First-principles data

cubic diamond (C), Zn in an interstitial position, charge state 0, 1×10²⁰ defects per cm³ / HSE06 (partly with r2SCAN force constants) + T-matrix and Boltzmann transport (remark: the same calculation in r2SCAN missed its lab check; from a small supercell, whose images affect the defect strongly) / LTC at room temperature with the defect modelled as massless and altering only the interatomic force constants: 692 W/m·K
TiN(100) (bare) versus OH-terminated a-SiO2 at 4.1 per nm², initial uptake of Mo(C6H6)2 after the inhibitor acetic acid (100 Pa; a full layer wherever it stays), at 10 Pa precursor / transition-state theory on r2SCAN+rVV10 (no better than guessing on published processes) (remark: this method missed its lab check on sticking probabilities; first steps on ideal surfaces, not a film's selectivity; one patch of a glass that a learned potential made; the slab has a lower form; this approach missed its lab check on selectivity; uptake on SiO2 is rough; uptake on TiN(100) is rough) / lg of the uptake rate on TiN(100) relative to that on SiO2, at 150 °C: -20.2 / lg of the uptake rate on TiN(100) relative to that on SiO2, at 250 °C: -16.2
amorphous Al2O3 with 7.2 OH per 100 Å² of surface, reaction O-[C3H9Si]* + MoCp2H2 → O-MoH(C5H5)2* + [C3H9Si]H (MoCp2H2 = bis(cyclopentadienyl)dihydridomolybdenum) at a full inhibitor layer of (dimethylamino)trimethylsilane (bound by SiMe3(NMe2) + H* → SiC3H9* + C2H7N; 2.7 per nm²), less one molecule per cell,, 1.11 nm² slab cell, gas phase at 10 Pa / transition-state theory on r2SCAN+rVV10 (remark: not checked against measurements; from a constrained structure, not a true saddle; one patch of a glass that a learned potential made; the slab has a lower form; with estimated vibrations) / log₁₀ of the Arrhenius prefactor for the surface reaction starting from the adsorbed state, in s⁻¹, at 250 °C: 12.3 / log10 of the forward rate constant from the adsorbed state (s⁻¹) at 250 °C: -20.5
reduced-density amorphous InGaZnO4 (ρ = 5.24 g cm⁻³), O atom (bonded to 1 In, 1 Ga and 1 Zn at 1.87 to 2.10 Å), undefected host, quenched structure no. 1 / r2SCAN with semicore states (remark: such values missed their lab check; a learned potential made the glass) / ¹⁷O NMR quadrupolar coupling parameter C_Q: 4.90 MHz
stack of α-In2Se3 (fourfold side down), α-In2Se3 (fourfold side up) and α-In2Se3 (fourfold side down) (bottom to top) in AbBcA BaCcB CaAbC stacking, stacking written from the bottom layer up, anion sites capitalized / rev-vdW-DF2 with spin-orbit coupling (remark: not checked against measurements) / difference in mean electrostatic potential at the atomic sites (layer 2 minus layer 1, counted from the bottom): 38.8 mV / difference in mean electrostatic potential at the atomic sites (layer 3 minus layer 2, counted from the bottom): -29.9 mV
face-centred cubic Ir(001) / Cl / face-centred cubic Ir(001) stack with Cl at 6.8 × 10¹⁴ cm⁻², layers listed bottom to top, close-packed directions aligned / PBEsol + Landauer transport (remark: the same calculation in r2SCAN missed its lab check on sharp joins of pure metals; an idealized interface; a lower structure may exist) / resistance-area product: 1.22 fΩ m² / mean electron reflectivity: 71.4 % / Landauer conductance per unit area: 0.5830 ×10¹⁵ S/m²
O in place of one Si atom 0.3 Å below the Ni/Si-terminated NiSi(111) surface, axes b < a < c, O relaxes off the site / r2SCAN+rVV10 on rescaled rev-vdW-DF2 geometries (remark: the same calculation in rev-vdW-DF2 missed its lab check on pure metals; reference state: a whole plane shifted sideways, so it may depend on the slab's size) / seg. energy (ref. like site at depth 4.9 Å, negative favors this site): -2.76 eV
W_5 cluster on TiN(111) with F at 100% of the next-layer N sites, no chemical reaction with the support / PBEsol (remark: the same calculation in r2SCAN+rVV10 missed its lab check; a larger cell may hold a lower, longer shape; rests on an intact structure that is metastable against reacting with the surface; an idealized termination) / energy of the heaped or upright form less the flat-lying form: -3.91 eV
amorphous In-Zn-O with In:Zn = 1:5, Zn atom (bonded to 4 O; 3.19 Å from the defect) at an O vacancy (charge 0; the missing O was bonded to 3 In; nearest metals In at 1.8 Å, In at 1.9 Å, In at 2.3 Å, Zn at 3.1 Å and Zn at 3.2 Å) / HSE06 on r2SCAN geometries (remark: such values missed their lab check; a learned potential made the glass; the sign means little, as η is near 1) / C_Q (e²qQ/h) of ⁶⁷Zn: -19.4 MHz
dissociation step *CHCHCHCHC → *CHCHCHC + *CH on the (0001) facet of Ru / harmonic transition-state theory on RPBE//rev-vdW-DF2 / base-10 logarithm of the forward reaction rate constant in s⁻¹ at 200 °C: 1.5 / base-10 logarithm of the forward reaction rate constant in s⁻¹ at 300 °C: 3.6 / base-10 logarithm of the forward reaction rate constant in s⁻¹ at 400 °C: 5.0 / common logarithm of the rate constant of the back reaction in s⁻¹ per site, at 300 °C and unit coverages: 1.5
CH3CHCHCCH on Mo(321) / optB88-vdW//rev-vdW-DF2 (remark: the same calculation in rev-vdW-DF2 missed its lab check on binding energies) / harmonic Gibbs free energy of adsorption at 10 Pa and 200 °C: -2.88 eV / harmonic Gibbs free energy of adsorption at 10 Pa and 300 °C: -2.56 eV / harmonic Gibbs free energy of adsorption at 10 Pa and 400 °C: -2.25 eV
amorphous SiO2 with 4.1 OH per nm², band of the antisymmetric deformation of CH3 bonded to C (2 modes per cell) at the reacting site after the step O-H* + Si(nPr)Cl3 → O-Si(nPr)Cl2* + HCl, 1.5 nm² cell / rev-vdW-DF2 (remark: such values missed their lab check in r2SCAN+rVV10; one small patch, and a learned potential made the glass; the product may have lower forms) / intensity-weighted band centre (harmonic): 1447 cm-1
polar orthorhombic (Pca21) Hf0.5Zr0.5O2 with Al on 6.25% of the cation sites, Ga on 6.25% of the cation sites and compensating vacancies on 3.12% of the O sites, stress-free, one quasi-random Hf14Zr14Al2Ga2O62 cell, uniform polarization reversal with oxygen crossing the cation planes, through Pbcm / LDA (remark: the same calculation in r2SCAN+rVV10 missed its lab check; the polar phase is strongly distorted; includes an atom's hop to another site; real films switch at far lower fields) / intrinsic coercive field from the maximum slope of the switching path, forward: 22.8 MV/cm / homogeneous-switching coercive field from the path's steepest slope, backward: 13.8 MV/cm
In atom adsorbed on the surface of a freestanding 1T-PtSe2 monolayer / dielectric-dependent range-separated hybrid r2SCAN (remark: such values missed their lab check) / (+1/0) defect level above the top of the valence band: 1.61 eV / (+1/0) defect level below the bottom of the conduction band: 0.87 eV / (+1/0) transition level referenced to vacuum: -4.84 eV / (0/-1) defect level above the top of the valence band: 2.37 eV / (0/-1) defect level below the bottom of the conduction band: 0.10 eV / (0/-1) transition level referenced to vacuum: -4.07 eV
hexagonal La2O3 (P-3m1), Si on La's site next to interstitial O, in its lowest form at each charge / HSE06 (remark: the pair may not be bound; not checked against measurements) / charge-state +1 relaxation volume, Fermi level pinned to the valence band edge: 11.6 Å3 / relaxation volume in charge state +1 with the Fermi level at the conduction band minimum: 12.4 Å3 / sensitivity of the defect formation energy to biaxial tensile strain in the (001) plane, charge state +1, electron chemical potential at the VBM: 177 meV/% / rate of change of the formation energy with uniaxial-stress tensile strain along [100], q = +1, Fermi energy at the valence band edge, lowest value over orientations: -40 meV/% / maximum strain derivative of the defect formation energy over orientations, uniaxial tension along [100], charge state +1, Fermi level at the VBM: 65 meV/%
wurtzite Al0.75Sc0.25N with La on 16.7% of the cation sites, stress-free, one quasi-random Al28Sc12La8N48 cell, uniform polarization reversal through the layered hexagonal structure / HSE06 on r2SCAN+rVV10 geometries / calculated band gap (at the transition state): 2.31 eV